Simulation summary

We ran B3LYP-D4/C-PCM on the second intermediate in the aqueous cleavage of the Si-N bond of Si(NHSiH3)2F-NHSiH3 (a cluster model of silicon nitride) by two HF (3 further explicit waters, etchant at 1 mol/L, its parts already together, associative path; at this point: adduct) and found that its distance between the central Si and the leaving N is 1.879 angstrom. When the intermediate in the aqueous cleavage of the Si-N bond of Si(OH)-NH at a corner of the cage Si4(NH)6, whose other corners bear H (a cluster model of silicon nitride) by HF (3 further explicit waters, etchant at 1 mol/L, associative path; at this point: adduct) is calculated with B3LYP-D4/C-PCM, the distance between the central Si and the leaving N is 2.085 angstrom, the internuclear separation R(Si–F) of the new bond is 1.722 angstrom and the angle between the newly formed bond and the leaving-group bond is 175 degrees. When the third intermediate in the aqueous cleavage of the Si-N bond of Si(NH2)3-N(CH3)SiH3 (a cluster model of SiCN) by water (3 further explicit waters, in pure water, associative path; at this point: adduct) is calculated with B3LYP-D4/C-PCM, the distance between the central Si and the leaving N is 1.973 angstrom, the internuclear separation R(Si–O) of the new bond is 1.799 angstrom and the angle between the newly formed bond and the leaving-group bond is 86 degrees. When the fourth transition state in the aqueous cleavage of the Si-N bond of Si(OH)F2-NHSiH3 (a cluster model of silicon nitride) by F⁻ (3 further explicit waters, etchant at 1 mol/L, associative path; at this point: Si-N breaks) is calculated with B3LYP-D4/C-PCM, the distance between the central Si and the leaving N is 2.771 angstrom and the modulus of the imaginary frequency ω_i is 93 1/cm. We ran B3LYP-D4/C-PCM on the third transition state in the aqueous cleavage of the Si-N bond of Si(SiH3)(NH2)2-NHSiH3 (a cluster model of silicon-rich nitride) by water (helped by H3PO4) (3 further explicit waters, etchant at 1 mol/L, associative path; at this point: H transfer) and found that its distance between the central Si and the leaving N is 1.879 angstrom and its modulus of the imaginary frequency ω_i is 1040 1/cm. We ran ωB97X-D3(BJ) on the transition state of the gas-phase reaction Si(CH3)3(NHSi(CH3)3) + cyclo[OSiH2OSiH2OSiH2OSiH2] → Si(CH3)3(NHSiH2OSiH2OSiH2OSiH2OSi(CH3)3) (singlet path; second reactant: a molecular model of a siloxane ring of four Si; surface modeled: silica) and found that its d(Si–N) of the breaking bond is 2.04 angstrom, its order of the breaking silicon-nitrogen bond from Mayer analysis is 0.60, its d(Si–O) of the breaking bond is 2.11 angstrom, its order of the breaking silicon-oxygen bond from Mayer analysis is 0.40, its forming Si–O bond length is 1.86 angstrom and its Mayer bond order (MBO) of the Si–O bond being formed is 0.61. When the fifth transition state in the aqueous cleavage of the Si-N bond of Si(NH2)2F-NHSiH3 (a cluster model of silicon nitride) by water (helped by H2PO4⁻) (3 further explicit waters, etchant at 1 mol/L, associative path; at this point: Si-O forms) is calculated with B3LYP-D4/C-PCM, the distance between the central Si and the leaving N is 1.732 angstrom, the modulus of the imaginary frequency ω_i is 50 1/cm, the forming Si–O bond distance is 2.598 angstrom and the angle between the forming bond and the leaving-group bond is 176 degrees. When the reactant complex of the gas-phase reaction Hf(N(CH3)2)4 + cyclo[NHSiH2NHSiH2] → Hf(NHSiH2NHSiH2N(CH3)2)(N(CH3)2)3 (singlet; second reactant: a molecular model of a silazane ring of two Si; surface modeled: silicon nitride) is calculated with ωB97X-D3(BJ), the Si–N distance (bond formed in the reaction) is 1.82 angstrom and the Mayer bond order of the Si–N bond formed in the reaction is 0.82. When the third transition state in the aqueous cleavage of the Si-N bond of Si(OSiH3)2(NH2)-NHSiH3 (a cluster model of silicon oxynitride) by acid hydrolysis with H3O⁺ (3 further explicit waters, etchant at 1 mol/L, associative path; at this point: H transfer) is calculated with B3LYP-D4/C-PCM, the distance between the central Si and the leaving N is 1.802 angstrom and the modulus of the imaginary frequency ω_i is 929 1/cm. We ran ωB97X-D3(BJ) on the transition state of the gas-phase ligand exchange Ti(N(CH3)2)4 + SiH2Cl2 → Ti(N(CH3)2)3Cl + SiH2ClN(CH3)2 (on the singlet potential energy surface) and found that its forming Si–N bond length is 1.86 angstrom and its Mayer bond order (MBO) of the Si–N bond being formed is 0.75. When the fourth transition state in the aqueous cleavage of the Si-N bond of Si(OSiH3)2(NH2)-NHSiH3 (a cluster model of silicon oxynitride) by HF with H3O⁺ (3 further explicit waters, etchant at 1 mol/L, its parts already together, associative path; at this point: Si-N breaks) is calculated with B3LYP-D4/C-PCM, the distance between the central Si and the leaving N is 3.213 angstrom and the modulus of the imaginary frequency ω_i is 63 1/cm. We ran B3LYP-D4/C-PCM on the third transition state in the aqueous cleavage of the Si-N bond of Si(OSiH3)2(OH)-NHSiH3 (a cluster model of silicon oxynitride) by F⁻ (3 further explicit waters, etchant at 1 mol/L, associative path; at this point: H transfer) and found that its distance between the central Si and the leaving N is 2.045 angstrom and its modulus of the imaginary frequency ω_i is 460 1/cm. When the second intermediate in the aqueous cleavage of the Si-N bond of Si(NH2)3-NHSiH3 (a cluster model of silicon nitride) by HF with HCl (3 further explicit waters, etchant at 1 mol/L, its parts already together, associative path; at this point: adduct) is calculated with B3LYP-D4/C-PCM, the distance between the central Si and the leaving N is 1.779 angstrom. When the first transition state in the aqueous cleavage of the Si-N bond of Si(NHSiH3)(OH)2-NHSiH3 (a cluster model of silicon nitride) by OH⁻ (3 further explicit waters, etchant at 1 mol/L, associative path; at this point: Si-O forms) is calculated with B3LYP-D4/C-PCM, the distance between the central Si and the leaving N is 1.725 angstrom, the modulus of the imaginary frequency ω_i is 178 1/cm, the forming Si–O bond distance is 2.345 angstrom and the angle between the forming bond and the leaving-group bond is 83 degrees. We ran B3LYP-D4/C-PCM on the first activated complex formed as H₃PO₄ splits the silicon–nitrogen bond of Si(CH₃)₂(NH₂)-NHSiH₃ (a cluster mimicking SiCN) in aqueous solution (3 further explicit waters, etchant at 1 mol/L, associative path; at this point: Si-O forms) and found that its distance between the central Si and the leaving N is 1.745 angstrom, its modulus of the imaginary frequency ω_i is 81 1/cm, its forming Si–O bond distance is 2.454 angstrom and its angle between the forming bond and the leaving-group bond is 80 degrees. We ran B3LYP-D4/C-PCM on the fifth transition state in the aqueous cleavage of the Si-N bond of Si(NH2)3-N(SiH3)2 (a cluster model of silicon nitride) by H3PO4 with H3O⁺ (3 further explicit waters, etchant at 1 mol/L, its parts already together, associative path; at this point: 3 H transfers) and found that its distance between the central Si and the leaving N is 1.886 angstrom and its modulus of the imaginary frequency ω_i is 502 1/cm. When the transition state of the gas-phase reaction Si(CH3)3(N(CH3)2) + SiCl(OSiH3)3 → SiCl(CH3)3 + Si(OSiH3)3(N(CH3)2) (singlet path; second reactant: a molecular model of a chloride; surface modeled: silica) is calculated with ωB97X-D3(BJ), the forming Si–N bond length is 1.82 angstrom and the Mayer bond order (MBO) of the Si–N bond being formed is 0.86. When gaseous Si(NMe2)(OMe)3⁺ (doublet, cation of: (dimethylamino)trimethoxysilane) is calculated with ωB97X-D3(BJ), the Si-N internuclear distance is 1.838 angstrom, the Si–O distance (center to ligand) is 1.596 angstrom, the smallest ∠(N–Si–O) is 100 degrees, the largest N–Si–O bond angle is 105 degrees, the smallest angle between two Si–O bonds at the same Si atom is 112 degrees and the maximum O-Si-O angle is 118 degrees. We ran B3LYP-D4/C-PCM on the intermediate in the aqueous cleavage of the Si-N bond of Si(CH2SiH3)(OH)2-NHSiH3 (a cluster model of SiCN) by HF with H3O⁺ (3 further explicit waters, etchant at 1 mol/L, its parts already together, associative path; at this point: adduct) and found that its distance between the central Si and the leaving N is 2.041 angstrom, its internuclear separation R(Si–F) of the new bond is 1.705 angstrom and its angle between the newly formed bond and the leaving-group bond is 174 degrees. When the fifth intermediate in the aqueous cleavage of the Si-N bond of Si(NH2)2F-N(SiH3)2 (a cluster model of silicon nitride) by water (3 further explicit waters, in pure water, associative path; at this point: adduct) is calculated with B3LYP-D4/C-PCM, the distance between the central Si and the leaving N is 1.972 angstrom. We ran B3LYP-D4/C-PCM on the first intermediate in the aqueous cleavage of the Si-N bond of Si(OH)3-NHSiH3 (a cluster model of silicon nitride) by water (helped by H2PO4⁻) (3 further explicit waters, etchant at 1 mol/L, associative path; at this point: adduct) and found that its distance between the central Si and the leaving N is 1.973 angstrom. When the first intermediate in the aqueous cleavage of the Si-N bond of Si(NHSiH3)2(OH)-NHSiH3 (a cluster model of silicon nitride) by OH⁻ with N(CH3)4⁺ (3 further explicit waters, etchant at 1 mol/L, its parts already together, associative path; at this point: adduct) is calculated with B3LYP-D4/C-PCM, the distance between the central Si and the leaving N is 1.755 angstrom. When the second intermediate in the aqueous cleavage of the Si-N bond of Si(NH2)3-NHSiH3 (a cluster model of silicon nitride) by water (helped by F⁻) (3 further explicit waters, etchant at 1 mol/L, associative path; at this point: adduct) is calculated with B3LYP-D4/C-PCM, the distance between the central Si and the leaving N is 1.974 angstrom, the internuclear separation R(Si–O) of the new bond is 1.670 angstrom and the angle between the newly formed bond and the leaving-group bond is 92 degrees. We ran B3LYP-D4/C-PCM on the seventh intermediate in the aqueous cleavage of the Si-N bond of Si(NH2)2F-NHSiH3 (a cluster model of silicon nitride) by F⁻ (6 further explicit waters, etchant at 1 mol/L, associative path; at this point: adduct) and found that its distance between the central Si and the leaving N is 1.990 angstrom, its internuclear separation R(Si–O) of the new bond is 1.650 angstrom and its angle between the newly formed bond and the leaving-group bond is 91 degrees. When the first intermediate in the aqueous cleavage of the Si-N bond of Si(NH2)3-NHSi(NH2)3 (a cluster model of silicon nitride) by F⁻ (3 further explicit waters, etchant at 1 mol/L, associative path; at this point: adduct) is calculated with B3LYP-D4/C-PCM, the distance between the central Si and the leaving N is 1.750 angstrom, the internuclear separation R(Si–F) of the new bond is 1.820 angstrom and the angle between the newly formed bond and the leaving-group bond is 87 degrees. When the first intermediate in the aqueous cleavage of the Si-N bond of Si(NHSiH3)3-NH2 (a cluster model of silicon nitride) by water (helped by ethylenediamine) (3 further explicit waters, etchant at 1 mol/L, associative path; at this point: adduct) is calculated with B3LYP-D4/C-PCM, the distance between the central Si and the leaving N is 1.854 angstrom, the internuclear separation R(Si–O) of the new bond is 1.865 angstrom and the angle between the newly formed bond and the leaving-group bond is 173 degrees. We ran B3LYP-D4/C-PCM on the second transition state in the aqueous cleavage of the Si-N bond of Si(NH2)3-NHSiH3 (a cluster model of silicon nitride) by water (helped by F⁻) (3 further explicit waters, etchant at 1 mol/L, associative path; at this point: H transfer) and found that its distance between the central Si and the leaving N is 1.901 angstrom and its modulus of the imaginary frequency ω_i is 944 1/cm. We ran B3LYP-D4/C-PCM on the second intermediate in the aqueous cleavage of the Si-N bond of Si(NH2)3-N(SiH3)2 (a cluster model of silicon nitride) by HF with acetic acid (3 further explicit waters, etchant at 1 mol/L, its parts already together, associative path; at this point: adduct) and found that its distance between the central Si and the leaving N is 1.747 angstrom, its internuclear separation R(Si–F) of the new bond is 1.714 angstrom and its angle between the newly formed bond and the leaving-group bond is 93 degrees. When the transition state of the gas-phase silylation Mo((CH3)3CN)2(N(CH3)2)2 + Si2H6 → Mo((CH3)3CN)2(N(CH3)2)(SiH3) + SiH3N(CH3)2 (on the singlet potential energy surface) is calculated with ωB97X-D3(BJ), the forming Si–N bond length is 1.91 angstrom and the Mayer bond order (MBO) of the Si–N bond being formed is 0.61. When the second transition state in the aqueous cleavage of the Si-N bond of Si(SiH3)(NH2)2-NHSiH3 (a cluster model of silicon-rich nitride) by H3PO4 (3 further explicit waters, etchant at 1 mol/L, associative path; at this point: 2 H transfers) is calculated with B3LYP-D4/C-PCM, the distance between the central Si and the leaving N is 1.731 angstrom and the modulus of the imaginary frequency ω_i is 552 1/cm. We ran ωB97X-D3(BJ) on the transition state of the gas-phase reaction C6H5NH2 + cyclo[NHSiH2NHSiH2] → C6H5NHSiH2NHSiH2NH2 (singlet path; second reactant: a molecular model of a silazane ring of two Si; surface modeled: silicon nitride) and found that its forming Si–N bond length is 1.90 angstrom and its Mayer bond order (MBO) of the Si–N bond being formed is 0.70. We ran B3LYP-D4/C-PCM on the fourth transition state in the aqueous cleavage of the Si-N bond of Si(NH2)3-NHSiH3 (a cluster model of silicon nitride) by H3PO4 (3 further explicit waters, etchant at 1 mol/L, associative path; at this point: 2 H transfers) and found that its distance between the central Si and the leaving N is 1.988 angstrom and its modulus of the imaginary frequency ω_i is 677 1/cm.